{"formula": "Ba3SrTaNbO9", "sg": "No. 156", "xc": "r2SCAN", "remark": "doubtful: two programs disagree under PBEsol", "electron band mass [m0]": 0.94}